With r2SCAN, we obtain for La<sub>4</sub>Zn<sub>3</sub>O<sub>9</sub> (space group No. 62) an a-axis electron effective mass of 0.63 m_0, a conduction-band effective mass along c of 0.67 m_0 and a m<sub>e</sub>*[010] of 13 m_0. With r2SCAN+rVV10, we obtain for Bi<sub>3</sub>Te<sub>2</sub>Se (space group No. 164) an electronic density of states N(E<sub>F</sub>) with SO coupling of 0.05 per eV per atom. Calculations on Sr<sub>3</sub>Al<sub>2</sub>WO<sub>9</sub> (space group No. 164) with r2SCAN yield an energy above hull (E<sub>hull</sub>) of 0.0 meV per atom, a crystal binding energy relative to isolated atoms of 6.22 eV per atom, a theoretical density of 6.28 g/cm3 and a SOC-corrected formation energy of -3.138 eV per atom. Calculations on YbPS<sub>3</sub> (space group No. 14) with r2SCAN yield a ⟨V<sub>Bader</sub>⟩(Yb) of 16.5 Å3, a ⟨V<sub>Bader</sub>⟩(P) of 10.8 Å3 and a ⟨V<sub>Bader</sub>⟩(S) of 26.8 Å3.